We ran r2SCAN on In diffusing by the vacancy mechanism in titanium disilicide (TiSi2) (Fddd, orthorhombic) (replacing silicon, paired with a vacancy on the Si sublattice, a shortest and c longest axis, rich limits from elemental solids or vacancy formation energy falling to zero, secondary compounds ignored) (remark: this method missed its lab check; diffusion in real samples may be far faster) and found that its Ea for diffusion, equilibrium cv, Ti-rich is 2.11 eV and its Ea for diffusion, equilibrium cv, Si-rich is 2.91 eV.

We ran r2SCAN on an N dangling bond (backed by two Ga and one Al) near the interface of Si3N4 on the polar faces of Al0.25Ga0.75N (1.0 Å into the Al0.25Ga0.75N from interface 2, the N face, (000-1), of Al0.25Ga0.75N against Si3N4, total charge 0, reaction: N-H + H′2 → N-H′ + HH′) (remark: one path at one site in one model; an end point may not be fully relaxed; more than one step, with one saddle converged; not checked against measurements) and found that its energy of the activated complex (ref. charge-neutral passivated site alone and free H2) is 2.41 eV.

We ran r2SCAN+rVV10 on SiMe2Cl2 adsorbed on Ru(0001), with a full layer of H in fcc hollows (0.99 intact molecules per nm²) (remark: not checked against measurements) and found that its adsorbate binding energy Eb (more negative = stronger binding) is -0.44 eV.

When In-substituted polar orthorhombic HfO2 with In on 18.8% of cation sites and 4.69% of the O sites vacant to compensate it (zero pressure, one Hf26In6O61 SQS) is calculated with r2SCAN+rVV10, the effective number of nearest neighbors of In is 6.0, the average bond length lav of In is 2.183 Å, the effective number of nearest neighbors of Hf is 6.5, the average bond length lav of Hf is 2.124 Å, the effective number of nearest neighbors of O is 3.4 and the average bond length lav of O is 2.133 Å.

When Hf0.5Zr0.5O2 (Pca2₁) (lattice-matched to the polar phase's (001) plane under +3% biaxial strain, own minimum-energy orientation, cation disorder from a single Hf16Zr16O64 SQS) is calculated with r2SCAN+rVV10, the V per cation is 34.75 Å3 and the mean in-plane stress (tensile positive) is 9.2 GPa.

When CaPt2Ge2 (P4/nmm, tetragonal) is calculated with LAK (remark: not checked against measurements; the lattice has imaginary phonons at 295 K in one or more functionals), the G/A (ballistic) across (001) is 0.169 ×10¹⁵ S/m², the G/A (ballistic) across (100) is 0.664 ×10¹⁵ S/m², the G/A (ballistic) across (110) is 0.665 ×10¹⁵ S/m², the G/A (ballistic) across (101) is 0.617 ×10¹⁵ S/m², the G/A (ballistic) across (111) is 0.639 ×10¹⁵ S/m² and the mean ballistic G/A, averaged over all planes is 0.537 ×10¹⁵ S/m².

We ran scalar-relativistic r2SCAN on an isolated pair of neutral Be and Al atoms (lowest electronic state found, relative to the separate atoms) (remark: not checked against measurements) and found that its interaction energy ΔE_int at 0.6 Å is 107.2 eV, its interaction energy ΔE_int at 0.7 Å is 66.60 eV, its interaction energy ΔE_int at 0.8 Å is 43.96 eV, its interaction energy ΔE_int at 0.9 Å is 30.56 eV, its interaction energy ΔE_int at 1 Å is 21.99 eV and its interaction energy ΔE_int at 1.1 Å is 16.03 eV.

We ran ωB97M-V//ωB97X-D3(BJ) on gaseous OsI2 (name: osmium diiodide) and found that its Os 5d character of the excess-electron orbital in the relaxed anion is 100 % and its r_rms (added-electron orbital, anion at its optimized geometry) is 1.1 Å.

When the vacancy–H complex (V_O–H_i) in baddeleyite-type hafnia (energetically preferred configuration in each charge state) is calculated with HSE06 (remark: not checked against measurements), the change in defect formation energy at -1.5% volumetric strain under hydrostatic deformation, charge state -1, Fermi level at the VBM is 22 meV, the change in defect formation energy at +1.5% volumetric strain under hydrostatic deformation, charge state -1, Fermi level at the VBM is -4 meV, the E_form(ε_biax = -2%) − E_form(ε_biax = 0), (001) plane, q = -1, EF = EV is 140 meV, the E_form(ε_biax = +2%) − E_form(ε_biax = 0), (001) plane, q = -1, EF = EV is -133 meV, the formation energy change ΔE_form at the VBM for defect charge -1 (uniaxial stress ∥ [100], -1% strain) is 70 meV and the formation energy change ΔE_form at the VBM for defect charge -1 (uniaxial stress ∥ [100], +1% strain) is -67 meV.

We ran r2SCAN on an O atom (bonded to 3 Ga; 2.73 Å from the defect) at an O vacancy (charge +2; the missing O was bonded to 1 In, 1 Ga and 1 Zn; nearest metals Ga at 2.2 Å, In at 2.3 Å, Zn at 2.3 Å, Zn at 2.7 Å and Zn at 3.2 Å) in melt-quenched amorphous InGaZnO4 (quench rate 3 K/ps) (remark: not checked against measurements; a learned potential made the glass; without the cell's charged background, about 0.2 eV higher per unit of positive charge; with the core hole its sign may differ) and found that its O 1s binding energy shift without final-state effects, relative to the O average in the defect-free film is 0.75 eV and its O 1s binding energy shift in the initial-state approximation, relative to the same atom without the defect is 0.42 eV.

When an O atom (neighbours Ga at 1.85 Å (which has 3 O), In at 2.26 Å (6 O), In at 2.35 Å (6 O), In at 2.51 Å (7 O); 3.23 Å from the defect) at an O vacancy (charge +1; the missing O was bonded to 3 In and 1 Ga; nearest metals In at 1.9 Å, Ga at 2.0 Å, In at 2.7 Å, In at 2.7 Å and In at 3.6 Å) in amorphous oxide with a metal composition of In:Ga:Zn = 3:1:1 is calculated with HSE06 on r2SCAN geometries (remark: a learned potential made the glass; this form is never the stable one in HSE06), the spin-up minus spin-down s-electron count in the atomic PAW sphere is 0.003 electrons and the α minus β p-electron population in the atom's PAW sphere is 0.039 electrons.

When CH2CHCH(CH2)O adsorbed on Ir(111) is calculated with optB88-vdW//rev-vdW-DF2 (remark: the same calculation in rev-vdW-DF2 missed its lab check), the formation energy taking CH4(g), H2O(g) and H2(g) as reference states is 3.19 eV.